With r2SCAN+rVV10 on r2SCAN geometries, we obtain for an extra Zn atom in borosilicate glass with four B to 15 Si (charge +2, Fermi level at the gap centre, ⟨lowest-energy site⟩ averaged over the simulation cells) (remark: not checked against measurements; the glass is a bond-switching model) an insertion energy relative to bulk Zn of 3.03 eV and an incorporation energy relative to an isolated Zn atom of 1.34 eV.